Computed values

According to HSE06+D3, carbon dioxide (R3̄m, rhombohedral) (under 1.5 GPa) has a computed band gap of 8.49 eV.
At the r2SCAN+rVV10 level, NbWHf2Te8 (Pmm2) shows a computed band gap of 0.00 eV.
According to r2SCAN+rVV10, Ni₃PdPt₂ (P3m1, trigonal) has a computed band gap of 0.00 eV.
At the N12 level, Li₂TeCl₆ (P3̄1m, trigonal) (+4.5% strain along the [11̄00] axis, no transverse cell relaxation) shows a computed band gap of 2.86 eV.
At the rev-vdW-DF2 level, Ir₃MoTi₄ (I4/mmm, tetragonal) shows a computed band gap of 0.00 eV.
At the hybrid DFT (HSE06) level, Au₃PdSr₄ (Pmm2, orthorhombic) (uniaxial strain ∥ [001]: +1.5%) shows a computed band gap of 0.00 eV.
At the DFT-PBEsol level, BiPbAsSe₅ (P1̄, triclinic) shows a computed band gap of 0.58 eV.
At the DSH level, C₅H₅NO (P4₁2₁2, tetragonal) (under 6 GPa) shows a computed band gap of 5.63 eV.
At the hybrid DFT (HSE06) level, AlAgRhTi (I4̄m2, tetragonal) (using the TiCoAgAl cell parameters) shows a computed band gap of 0.00 eV.
At the hybrid DFT (HSE06) level, Sn₂Mn₃ (Pnma, orthorhombic) (-0.75% equibiaxial strain in (001)) shows a computed band gap of 0.00 eV.
According to hybrid DFT (HSE06), CdLi₂GeS₄ (I4̄2m, tetragonal) has a computed band gap of 3.45 eV. In experiments on CdLi2GeS4 (Pmn21), the optical gap is 3.15 eV (powder, direct, diffuse reflectance).
At the hybrid DFT (HSE06) level, EuAuZn2Ge (I4mm) shows a computed band gap of 0.00 eV.